Nb$_{2}$NiSe$_{6}$ [No. 12] was studied in r2SCAN+rVV10, where its average volume of nickel atoms by Bader partitioning equals 13.3 Å3, its average volume of niobium atoms by Bader partitioning equals 13.0 Å3 and its average volume of selenium atoms by Bader partitioning equals 26.1 Å3.
Cu2Se [C2/m] was studied in r2SCAN+rVV10, where its mean net atomic charge of Cu from Bader analysis equals 0.28 e and its mean net atomic charge of Se from Bader analysis equals -0.55 e.
Within r2SCAN, Sc$_{5}$MgAu$_{6}$ [No. 71] is found to have a mean net atomic charge of Sc from Bader analysis of 1.66 e, a mean net atomic charge of Mg from Bader analysis of 1.57 e and a mean net atomic charge of Au from Bader analysis of -1.65 e.
ZrRh$_{6}$Ga$_{5}$ [No. 65] was studied in r2SCAN, where its V/N equals 14.2 Å³ per atom.
La4Ti5Te3O24 [P1] was studied in r2SCAN + spin-orbit coupling, where its magnitude of the valence-band spin splitting equals 1 meV and its conduction-band spin splitting Δ$_{c}$ equals 2 meV.
VFeNiRh [No. 47] was studied in r2SCAN, where its logarithmic derivative of the magnetic moment with respect to volume equals 1.38 and its bulk modulus equals 201 GPa.
BaEu2NiO5 [Immm] was studied in r2SCAN+U, where its C$_{11}$ equals 258 GPa, its C$_{12}$ equals 61.5 GPa, its C$_{13}$ equals 96.9 GPa, its C$_{22}$ equals 247 GPa, its C$_{23}$ equals 69.0 GPa and its C$_{33}$ equals 239 GPa.
NiPd [No. 63] was studied in r2SCAN, where its Ni 3d projected DOS at the Fermi level (states/eV per Ni atom) equals 1.53 and its Pd 4d projected DOS at the Fermi level (states/eV per Pd atom) equals 0.85.
LaY$_{3}$Sc [No. 15] was studied in r2SCAN, where its mean net atomic charge of La from Bader analysis equals -0.18 e, its mean net atomic charge of Y from Bader analysis equals 0.37 e and its mean net atomic charge of Sc from Bader analysis equals -0.92 e.
Within r2SCAN, Au2Zn3Ga [Pmc21] is found to have a ratio of absorption cross-section to particle volume for a small sphere suspended in water at wavelengths of 400 to 700 nm of 10 μm²/μm³ and a ratio of absorption cross-section to particle volume for a small sphere suspended in water at wavelengths of 700 to 1350 nm of 2.3 μm²/μm³.
Within r2SCAN, Hf$_{6}$AuIn [No. 200] is found to have a number of 5p electrons per indium atom in filled states of 2.5 and an occupied In 5p band center relative to the Fermi level of -2.65 eV.
WFe$_{4}$Ir [No. 216] was studied in r2SCAN, where its magnetic moment equals 1.52 μB per atom.
Within r2SCAN, Ti$_{6}$RhGa [No. 38] is found to have a K$_{0}$ of 129 GPa.
Within r2SCAN, BaIn$_{2}$Sn$_{6}$ [No. 71] is found to have an imaginary part of the interband dielectric function at 3 eV of 18 and an imaginary part of the interband dielectric function at 5 eV of 3.3.
Within r2SCAN, MgFe$_{2}$B$_{6}$ [No. 71] is found to have a mean net atomic charge of Mg from Bader analysis of 1.71 e, a mean net atomic charge of Fe from Bader analysis of 0.50 e and a mean net atomic charge of B from Bader analysis of -0.45 e.
Within r2SCAN, ScZr$_{3}$Zn$_{8}$ [No. 156] is found to have a C$_{11}$ of 196 GPa, a C$_{12}$ of 64.7 GPa, a C$_{13}$ of 60.2 GPa, a C$_{33}$ of 195 GPa, a C$_{44}$ of 65.9 GPa and a C$_{14}$ of 1.8 GPa.
Within HSE06, K2Al2O3F2 [C2/m] is found to have a theoretical E$_{g}$ (direct) of 5.83 eV and a theoretical electronic band gap E$_{g}$ with SOC included of 5.83 eV.
LaInS$_{3}$ [No. 62] was studied in r2SCAN shifted to the HSE06 gap, where its theoretical absorption edge offset above E$_{g}$ equals 0.42 eV, its energy at which direct absorption first reaches 10 per micrometre equals 3.15 eV, its optical absorption coefficient for vertical transitions at a wavelength of 589 nm equals 0.083 per μm and its ideal solar cell efficiency for a 0.5 μm thick absorber with direct absorption only equals 14.2 %.
Within r2SCAN, YZrCu$_{2}$ [No. 123] is found to have an unscreened Drude plasma energy of 3.69 eV, a smallest eigenvalue of the unscreened plasma frequency tensor of 2.74 eV, a lowest plasmon frequency of 12.80 eV, a quasi-static Q$_{LSPR}$ (−ε$_{1}$/ε$_{2}$) at 633 nm of 0.09, a solar absorptivity of the opaque material of 44 % and a luminous transmittance T$_{lum}$ for a 10 nm thin film of 36 %.
PbMgO3 [R3c] was studied in r2SCAN, where its E$_{f}$ equals -1.79 eV per atom.
Within r2SCAN, Ti$_{4}$Nb$_{2}$C$_{3}$P$_{3}$ [No. 15] is found to have a C$_{46}$ of -0.1 GPa.
Within HSE06, Cs$_{2}$PdH$_{2}$ [No. 139] is found to have a theoretical E$_{g}$ (direct) of 2.11 eV and a theoretical electronic band gap E$_{g}$ with SOC included of 2.04 eV.
CuTi4Se8 [F-43m] was studied in r2SCAN, where its theoretical band-gap energy equals 0.00 eV.
Within r2SCAN, Rb$_{2}$KScF$_{6}$ [No. 14] is found to have a linear pressure coefficient of E$_{g}$ of 146 meV/GPa, a theoretical V(dE_g/dV) of -5.61 eV, a theoretical derivative of the smallest direct gap with respect to ln V of -5.64 eV and a bulk modulus of 38.3 GPa.
Within HSE06, K$_{2}$GaSb$_{2}$ [No. 62] is found to have a theoretical E$_{g}$ (direct) of 1.64 eV, a theoretical electronic band gap E$_{g}$ with SOC included of 1.57 eV and a theoretical direct band gap with SOC of 1.62 eV.
Sc$_{4}$RuIr$_{3}$ [No. 139] was studied in r2SCAN, where its DOS(E$_{F}$) (with SOC) equals 0.30 per eV per atom and its atomization energy per atom with SOC equals 6.17 eV per atom.
Within r2SCAN, YHf$_{2}$Co$_{9}$ [No. 166] is found to have an Y-site V$_{zz}$ of 5.48 ×10²¹ V/m², an asymmetry parameter η of the Y EFG tensor of 0.00, a Hf-site V$_{zz}$ of 6.42 ×10²¹ V/m², an asymmetry parameter η of the Hf EFG tensor of 0.00, a Hf quadrupolar coupling magnitude of 523 MHz and a position of the highest-frequency peak in the hafnium NQR spectrum of 112 MHz.
Na2AgAsO4 [Pmn21] was studied in r2SCAN, where its m$_{h}$* along a equals 2.4 m_e, its hole effective mass along the b axis equals 8.4 m_e and its hole effective mass along the c axis equals 9.8 m_e.
GdAu$_{3}$Al$_{7}$ [No. 167] was studied in r2SCAN, where its average volume of gadolinium atoms by Bader partitioning equals 17.7 Å3, its average volume of gold atoms by Bader partitioning equals 35.8 Å3 and its average volume of aluminum atoms by Bader partitioning equals 10.3 Å3.
Within r2SCAN, CoAuSe$_{4}$ [No. 10] is found to have a C$_{46}$ of -11.4 GPa.
Within r2SCAN, Ti11Rh4Zn9 [Cmmm] is found to have a mean net atomic charge of Ti from Bader analysis of 1.22 e, a mean net atomic charge of Rh from Bader analysis of -1.63 e and a mean net atomic charge of Zn from Bader analysis of -0.77 e.
Within HSE06, Fr3Be2F8 [R-3m] is found to have a maximum absolute site-projected moment within F spheres of 0.11 Bohr magnetons.